DFT results

r2SCAN + a Boltzmann size-effect model predicts that gamma′-Cu$_3$Al ((011) top surface, current along [100], single crystal with fully diffuse surfaces, with the a axis shorter than b) (remark: not checked against measurements; its bulk resistivity comes from a calculation that missed its lab check) has a thin-film resistivity at 295 K (5 nm thick) of 10.3 μΩ cm, a thin-film resistivity at 295 K (10 nm thick) of 7.04 μΩ cm and a thin-film resistivity at 295 K (20 nm thick) of 5.27 μΩ cm.
r2SCAN + a Boltzmann size-effect model predicts that θ-tantalum nitride (No. 187) ((10-10) top surface, current along [0001], single crystal with fully diffuse surfaces) (remark: not checked against measurements; its bulk resistivity comes from a calculation that missed its lab check) has a thin-film resistivity at 295 K (5 nm thick) of 360 μΩ cm, a thin-film resistivity at 295 K (10 nm thick) of 226 μΩ cm and a thin-film resistivity at 295 K (20 nm thick) of 149 μΩ cm.
PBEsol + a Boltzmann size-effect model gives LuCd$_2$ (No. 191) ((10-10) top surface, current in that plane and perpendicular to [0001], single crystal with fully diffuse surfaces) (remark: not checked against measurements; its bulk resistivity comes from a calculation that missed its lab check; the phonons aren't converged; the lattice has imaginary phonons at 295 K in one or more functionals) a thin-film resistivity at 295 K (5 nm thick) of 27.5 μΩ cm, a thin-film resistivity at 295 K (10 nm thick) of 23.2 μΩ cm and a thin-film resistivity at 295 K (20 nm thick) of 20.6 μΩ cm.
RPBE + a Boltzmann size-effect model gives C15 HfMo$_2$ (averaged over orientations, single crystal with fully diffuse surfaces) (remark: not checked against measurements; its bulk resistivity comes from a calculation that missed its lab check) a thin-film resistivity at 295 K (5 nm thick) of 24.3 μΩ cm, a thin-film resistivity at 295 K (10 nm thick) of 18.7 μΩ cm, a thin-film resistivity at 295 K (20 nm thick) of 15.6 μΩ cm and a thin-film resistivity at 295 K (50 nm thick) of 13.8 μΩ cm.
r2SCAN with spin–orbit coupling + a Boltzmann size-effect model predicts that Li$_2$RhAl (No. 216) (averaged over orientations, single crystal with fully diffuse surfaces) (remark: not checked against measurements; its bulk resistivity comes from a calculation that missed its lab check) has a thin-film resistivity at 295 K (5 nm thick) of 16.4 μΩ cm, a thin-film resistivity at 295 K (10 nm thick) of 12.1 μΩ cm, a thin-film resistivity at 295 K (20 nm thick) of 9.75 μΩ cm and a thin-film resistivity at 295 K (50 nm thick) of 8.35 μΩ cm.
r2SCAN + a Boltzmann size-effect model predicts that Mg$_2$Cu (No. 70) ((110) top surface, current in that plane and perpendicular to [1-10], single crystal with fully diffuse surfaces, with a the shortest axis and c the longest) (remark: not checked against measurements; its bulk resistivity comes from a calculation that missed its lab check) has a thin-film resistivity at 295 K (5 nm thick) of 24.1 μΩ cm, a thin-film resistivity at 295 K (10 nm thick) of 16.3 μΩ cm and a thin-film resistivity at 295 K (20 nm thick) of 11.9 μΩ cm.
r2SCAN + a Boltzmann size-effect model predicts that scandium digermanide (ScGe$_2$) (No. 63) (averaged over orientations, single crystal with fully diffuse surfaces) (remark: not checked against measurements; its bulk resistivity comes from a calculation that missed its lab check) has a thin-film resistivity at 295 K (5 nm thick) of 35.3 μΩ cm, a thin-film resistivity at 295 K (10 nm thick) of 28.2 μΩ cm, a thin-film resistivity at 295 K (20 nm thick) of 24.6 μΩ cm and a thin-film resistivity at 295 K (50 nm thick) of 22.5 μΩ cm.
r2SCAN + a Boltzmann size-effect model predicts that delta-Pd$_2$Al$_3$ (averaged over orientations, single crystal with fully diffuse surfaces) (remark: not checked against measurements; its bulk resistivity comes from a calculation that missed its lab check) has a thin-film resistivity at 295 K (5 nm thick) of 19.8 μΩ cm, a thin-film resistivity at 295 K (10 nm thick) of 13.6 μΩ cm, a thin-film resistivity at 295 K (20 nm thick) of 10.1 μΩ cm and a thin-film resistivity at 295 K (50 nm thick) of 7.76 μΩ cm.
r2SCAN + a Boltzmann size-effect model predicts that NaCl-type lutetium monosulfide ((111) top surface, current in that plane and perpendicular to [10-1], single crystal with fully diffuse surfaces) (remark: not checked against measurements; its bulk resistivity comes from a calculation that missed its lab check; the phonons aren't converged) has a thin-film resistivity at 295 K (5 nm thick) of 36.9 μΩ cm, a thin-film resistivity at 295 K (10 nm thick) of 31.1 μΩ cm and a thin-film resistivity at 295 K (20 nm thick) of 28.5 μΩ cm.
r2SCAN + a Boltzmann size-effect model gives LuNi$_4$B (No. 191) ((11-20) top surface, current in that plane and perpendicular to [0001], single crystal with fully diffuse surfaces) (remark: not checked against measurements; its bulk resistivity comes from a calculation that missed its lab check) a thin-film resistivity at 295 K (5 nm thick) of 51.3 μΩ cm, a thin-film resistivity at 295 K (10 nm thick) of 39.3 μΩ cm and a thin-film resistivity at 295 K (20 nm thick) of 32.6 μΩ cm.
r2SCAN + a Boltzmann size-effect model predicts that CaNi$_2$Si$_2$ (No. 139) ((001) top surface, current along [100], single crystal with fully diffuse surfaces) (remark: not checked against measurements; its bulk resistivity comes from a calculation that missed its lab check) has a thin-film resistivity at 295 K (5 nm thick) of 19.7 μΩ cm, a thin-film resistivity at 295 K (10 nm thick) of 17.0 μΩ cm and a thin-film resistivity at 295 K (20 nm thick) of 15.3 μΩ cm.
r2SCAN + a Boltzmann size-effect model gives CsCl-type LiAg (No. 221) ((111) top surface, current in that plane and perpendicular to [10-1], single crystal with fully diffuse surfaces) (remark: not checked against measurements; its bulk resistivity comes from a calculation that missed its lab check) a thin-film resistivity at 295 K (5 nm thick) of 20.9 μΩ cm, a thin-film resistivity at 295 K (10 nm thick) of 14.2 μΩ cm and a thin-film resistivity at 295 K (20 nm thick) of 10.7 μΩ cm.